First-principles data

1. GaBSb2 (R3m): DFT-PBE ΔH_f 0.28 eV atom⁻¹
2. ZrTiGe2Si2 (P2): DFT-PBEsol (remark: doubtful: it includes the strain energy of another functional's geometry) ΔH_f -0.57 eV atom⁻¹
3. Sc2Ge2SeS4 (P3m1): rev-vdW-DF2 ΔH_f -1.20 eV atom⁻¹
4. Sc3Al (P63/mmc): DFT (r2SCAN) ΔH_f -0.30 eV atom⁻¹
5. MgZn3S3Se (Pm): DFT-PBEsol ΔH_f -0.92 eV atom⁻¹
6. PtPdAlZn (Fmmm): DFT-PBEsol ΔH_f -0.76 eV atom⁻¹
7. Al3GaO6 (Pm): DFT-PBEsol ΔH_f -2.77 eV atom⁻¹
8. Hg4TiGeSe8 (C2): DFT-PBEsol ΔH_f -0.34 eV atom⁻¹
9. BaCl2 (P-62m): DFT-PBE (remark: doubtful: it includes the strain energy of another functional's geometry) ΔH_f -2.54 eV atom⁻¹ [measured: BaCl2 (Pnma): formation enthalpy = -2.97 eV/atom (standard enthalpy, from Born-Haber cycle data)]
10. TiWN2 (P-6m2): DFT-PBE (remark: doubtful: it includes the strain energy of another functional's geometry) ΔH_f -1.05 eV atom⁻¹
11. HfZr2TaS8 (P3m1): PBE+D3(BJ) ΔH_f -1.51 eV atom⁻¹
12. CrIBr2, sheet: WC (remark: doubtful: it includes the strain energy of another functional's geometry) ΔH_f -0.83 eV atom⁻¹
13. Y2Sc3InN6 (C2/m): r2SCAN+rVV10 (remark: doubtful: it includes the strain energy of another functional's geometry) ΔH_f -1.80 eV atom⁻¹
14. TaWO4 (Cmmm): DFT-PBEsol ΔH_f -2.27 eV atom⁻¹
15. wurtzite CdSe: rVV10 (remark: doubtful: it includes the strain energy of another functional's geometry) ΔH_f -0.50 eV atom⁻¹ [measured: formation enthalpy = -142.3 kJ/mol (α, 298.15 K, third law evaluation, transpiration vapour pressure)]
16. SbI3Cl7F (P1): SevenNet-0+D3(BJ) (machine-learned potential) ΔH_f -0.83 eV atom⁻¹